{"compound": "orthorhombic OsB2", "space_group": "Pmmn", "system": "at 6 GPa", "method": "revTPSS", "density of states within about 0.2 eV of the Fermi level [states/eV per atom]": 0.200}
{"compound": "tetragonal Ti2PdNiZn2In2", "space_group": "#115", "method": "AM05", "density of states within about 0.2 eV of the Fermi level [states/eV per atom]": 0.533}
{"compound": "cubic YScRhNi", "space_group": "#216", "method": "SCAN", "density of states within about 0.2 eV of the Fermi level [states/eV per atom]": 0.570, "mean Fermi velocity [10⁵ m/s]": 6.004}
{"compound": "hexagonal YZrCu2Sn2", "space_group": "#187", "method": "r²SCAN", "density of states within about 0.2 eV of the Fermi level [states/eV per atom]": 0.340}
{"compound": "cubic Zr6In2N", "space_group": "#225", "method": "r²SCAN", "density of states within about 0.2 eV of the Fermi level [states/eV per atom]": 1.122}
{"compound": "tetragonal Mg2ScSn", "space_group": "#123", "system": "+1.2% isotropic strain within the (001) plane", "method": "r²SCAN", "density of states within about 0.2 eV of the Fermi level [states/eV per atom]": 0.359, "mean Fermi velocity [10⁵ m/s]": 6.700, "energy relative to the unstrained cell [meV/atom]": 2.789, "mean in-plane stress, positive in tension [GPa]": 1.678}
{"compound": "trigonal Hf6N2O", "space_group": "#162", "system": "external pressure of 7.5 GPa", "method": "PBEsol", "density of states within about 0.2 eV of the Fermi level [states/eV per atom]": 0.657}
{"compound": "tetragonal CdGeBi2", "space_group": "#122", "method": "r²SCAN", "density of states within about 0.2 eV of the Fermi level [states/eV per atom]": 0.078}